At the PBE0-D3(BJ)/SMD//B3LYP-D4 level, hydrolysis of the Si–N bond in the silicon nitride cluster model Si(OH)3-NH2 by water in aqueous solution (1 further explicit water, in pure water, associative path) (remark: this method missed its lab check; the change with temperature is unreliable; ωB97M-V's Si-N barriers are far below those from measured etch rates) shows a log10 of the Eyring rate constant per bond (s⁻¹) in pure water at 80 °C of 2.7 and a log10 of the Eyring rate constant per bond (s⁻¹) in pure water at 160 °C of 3.0.
According to r²SCAN-D4/SMD//B3LYP-D4, the aqueous cleavage of the Si-N bond of Si(OH)3-NHSiH3 (a cluster model of silicon nitride) by OH⁻ (3 further explicit waters, etchant at 1 mol/L, associative path) (remark: this method missed its lab check; the change with temperature is unreliable; ωB97M-V's Si-N barriers are far below those from measured etch rates) has a common logarithm of the transition-state theory (TST) rate per bond per second in 1 molar etchant at 80 °C of 4.8.
At the ωB97M-V/C-PCM//B3LYP-D4 level, the aqueous cleavage of the Si-Cl bond of SiCl2(OH)-Cl by HF2⁻ (3 further explicit waters, etchant at 1 mol/L, associative path) (remark: this method missed its lab check; the change with temperature is unreliable) shows a common logarithm of the transition-state theory (TST) rate per bond per second in 1 molar etchant at 80 °C of 7.2.
At the r²SCAN-D4/SMD//B3LYP-D4 level, the cleavage of the Si-N bond in Si(NHSiH3)3-NH2 (Si3N4 cluster model) by aqueous HF in the presence of HCl (microsolvated by 3 additional H2O, c(preassociated etchant) = 1 mol/L, associative path) (remark: this method missed its lab check; the change with temperature is unreliable; ωB97M-V's Si-N barriers are far below those from measured etch rates) shows a base-10 logarithm of the per-bond Eyring rate in s⁻¹ at 80 °C and a pre-associated etchant concentration of 1 mol L⁻¹ of 7.1.
At the ωB97M-V/C-PCM//B3LYP-D4 level, the GeH2(GeH3)-GeH3 + ClO⁻ reaction (aqueous Ge-Ge oxidation, cluster model of Ge) (concerted oxidation with 3 additional explicit waters, etchant concentration 1 mol L⁻¹) (remark: this method missed its lab check; the change with temperature is unreliable; ωB97M-V's barriers for Ge and SiGe are far above those from measured etch rates) shows a common logarithm of the transition-state theory (TST) rate per bond per second in 1 molar etchant at 80 °C of -6.6.
According to LC-ωPBE-D3(BJ)/SMD//B3LYP-D4, the aqueous reaction Si(NH2)2NH(SiH2NH)2 (ring cluster model of silicon nitride) + OH⁻ with Si–N cleavage at Si(NH2)2-NH (3 additional explicit water molecules, 1 M etchant, associative mechanism) (remark: this method missed its lab check; the change with temperature is unreliable; ωB97M-V's Si-N barriers are far below those from measured etch rates) has a common logarithm of the transition-state theory (TST) rate per bond per second in 1 molar etchant at 80 °C of 1.3.
At the DLPNO-CCSD(T)/CBS//B3LYP-D4 plus ωB97M-V/SMD solvation level, the aqueous cleavage of the Si-C bond of Si(OH)3-CH=CH2 (a cluster model of a low-k film, as made or after a plasma) by F⁻ (3 additional explicit water molecules, 1 M etchant, associative mechanism) (remark: this method missed its lab check; the change with temperature is unreliable) shows a common logarithm of the transition-state theory (TST) rate per bond per second in 1 molar etchant at 80 °C of -10.4.
At the ωB97M-V/C-PCM//B3LYP-D4 level, the Si-O bond-breaking step in the wet etch of Si(CH3)3-OSiH3 (low-k organosilicate glass cluster model) by aqueous HF with H3PO4 (microsolvated by 3 additional H2O, c(preassociated etchant) = 1 mol/L, direct path without an adduct) (remark: this method missed its lab check; the change with temperature is unreliable) shows a base-10 logarithm of the per-bond Eyring rate in s⁻¹ at 80 °C and a pre-associated etchant concentration of 1 mol L⁻¹ of -6.3 and a base-10 logarithm of the per-bond Eyring rate in s⁻¹ at 160 °C and a pre-associated etchant concentration of 1 mol L⁻¹ of -4.6.
According to PBE0-D3(BJ)/SMD//B3LYP-D4, Si–Si bond hydrolysis by liquid water at the (100)-like SiF2-Si edge site of the H-terminated Si10 cage cluster (pure water, 3 explicit water molecules added, via the associative pathway) (remark: this method missed its lab check; the change with temperature is unreliable) has a log10 of the Eyring rate constant per bond (s⁻¹) in pure water at 80 °C of 3.1 and a log10 of the Eyring rate constant per bond (s⁻¹) in pure water at 160 °C of 3.4.
According to ωB97M-V/C-PCM//B3LYP-D4, the cleavage of the Si–N bond of the silicon nitride cluster model Si(NH2)2F-NHSiH3 by NH3 in aqueous solution (3 additional explicit water molecules, 1 M etchant, associative mechanism) (remark: this method missed its lab check; the change with temperature is unreliable; probably overstates the barrier, as another protonated group would leave first; ωB97M-V's Si-N barriers are far below those from measured etch rates) has a common logarithm of the transition-state theory (TST) rate per bond per second in 1 molar etchant at 80 °C of -2.1.
At the ωB97M-V/C-PCM//B3LYP-D4 level, aqueous-phase silicon–oxygen bond scission by HF2⁻ in silicon oxynitride modeled as the Si(NH2)2(OH)-OSiH3 cluster (3 additional explicit water molecules, 1 M etchant, associative mechanism) (remark: this method missed its lab check; the change with temperature is unreliable; probably overstates the barrier, as another protonated group would leave first) shows a common logarithm of the transition-state theory (TST) rate per bond per second in 1 molar etchant at 80 °C of 2.2.
At the r²SCAN-D4/SMD//B3LYP-D4 level, Si nitride Si-N bond cleavage by F⁻ (Si(NHSiH3)2(NH2)-NHSiH3 cluster, water as solvent) (3 additional explicit water molecules, 1 M etchant, associative mechanism) (remark: this method missed its lab check; the change with temperature is unreliable; ωB97M-V's Si-N barriers are far below those from measured etch rates) shows a common logarithm of the transition-state theory (TST) rate per bond per second in 1 molar etchant at 80 °C of 0.7.